Simulation summary

## CdSnTe2 in P3m1
HSEsol results
computed energy band gap: 0.62 eV

## Ga3In2P4Sb in R3m
r2SCAN results
E_f: -0.35 eV/atom

## Cs2RbRhF6 in R-3
r2SCAN results
remark: doubtful
K_0: 39 GPa

## Cu3HfS4 in P-43m
LDA results
E_f: -0.68 eV/atom

## Ba4Ge3O10 in I4/mmm
MACE-MPA-0 (machine-learned potential) results
K_0: 115 GPa

## SnInCu2Ag2 in I4mm, lattice fixed to that of Pd2Cu2InSn
r2SCAN results
density of states N(E) averaged over approximately E_F ± 0.2 eV: 0.282 states/eV per atom

## MgAs2 in Pna21
PBEsol results
electron effective mass m*: 0.47 m_0

## Ga2BN2P in Imm2, -1% strain applied along the [001] axis
r2SCAN results
remark: without LO-TO splitting
ω_max(Γ): 815 1/cm

## D022 Al3Hf
HISS results
remark: without LO-TO splitting
ω_max(Γ): 342 1/cm

## Ba2IrO3 in Immm
HSE06 results
lowest Γ-point phonon frequency excluding acoustic modes (imaginary reported as negative): 82.74 1/cm

## SnZnP2 in P-4m2
r2SCAN results
mean atomic volume: 22.6 Å³ per atom

## K4BrCl3 in Imm2
PET-OMAD-S+D3(BJ) (machine-learned potential) results
E_f: -1.99 eV/atom

## Mo3WN2 in Pmm2
r2SCAN results
remark: without LO-TO splitting
ω_max(Γ): 582 1/cm

## ScGaO3 in R3c
WC results
computed energy band gap: 3.86 eV

## Co3NiGeSi3 in R3
PBEsol+DMFT results
largest lasting magnetic moment of any d shell in the paramagnetic regime: 0.080 Bohr magnetons
largest instantaneous d-electron local moment: 1.326 Bohr magnetons
quasiparticle mass enhancement: 1.228

## W3Nb in Immm
PBEsol results
K_0: 286 GPa

## InNi2Al in P63/mmc
OFR2 results
density of states N(E) averaged over approximately E_F ± 0.2 eV: 0.439 states/eV per atom

## GaAuBi2 in R3m, at 3 GPa
r2SCAN results
lowest Γ-point phonon frequency excluding acoustic modes (imaginary reported as negative): 20.78 1/cm

## Mg4ScAg in P4/mmm
PET-MAD-S 1.6 (machine-learned potential) results
K_0: 48 GPa

## half-Heusler BiPdEr
HSE06 results
mean atomic volume: 24.5 Å³ per atom

## HfSe2 in I-42d
r2SCAN results
mean atomic volume: 33.5 Å³ per atom

## Ga2In2AsSb3 in Pmm2, -2% isotropic strain within the (100) plane
SevenNet-0 (machine-learned potential) results
lowest Γ-point phonon frequency excluding acoustic modes (imaginary reported as negative): 38.46 1/cm

## Ag2N2C2SO in Pm
rVV10 results
remark: doubtful
direction-averaged hole mass m_h (harmonic mean): 0.811 m_0

## Ca2CN2I2 in C2/m
LDA results
remark: doubtful: it includes the strain energy of another functional's geometry
E_f: -1.46 eV/atom